Computed values

[r2SCAN+rVV10] OH-terminated α-cristobalite SiO₂(101) with 4.9 OH nm⁻² as single silanols, reaction Si-O-H* + Ti(OMe)4 → Si-O-Ti(OMe)3* + MeOH (next cycle's ligand exchange; following O-H* + SiCl4 → O-SiCl3* + HCl and then O-SiCl3* + H2O → O-SiCl2(OH)* + HCl and then O-SiCl2(OH)* + H2O → O-SiCl(OH)2* + HCl and then O-SiCl(OH)2* + H2O → O-Si(OH)3* + HCl; the grafted Si is bonded to one O of the surface), lateral cell size 1.63 nm² (remark: this method missed its lab check on barriers): barrier height ΔE‡ referenced to the adsorbed reactant state = 0.29 eV, energy of the activated complex with the isolated reactants taken as zero = -0.98 eV, reverse barrier from the adsorbed products = 0.42 eV, overall ΔE‡ including the desorption step (greatest rise from any state to any that follows it) = 0.80 eV